Within DFT (r2SCAN), ScFe4Si2 (space group Pnnm) is found to have a volume of 13.2 Å³ per atom.
Within DFT (r2SCAN), Fe2CoSi3 (space group Cmmm) is found to have a volume of 10.3 Å³ per atom.
Within r2SCAN+rVV10, monoclinic Cs4In3AlSi2P8 (space group C2, No. 5) is found to have a volume of 27.7 Å³ per atom.
monoclinic Ni2Cu4Sn5 (space group C2/c, No. 15) was studied in DFT (r2SCAN), where its volume equals 16.9 Å³ per atom.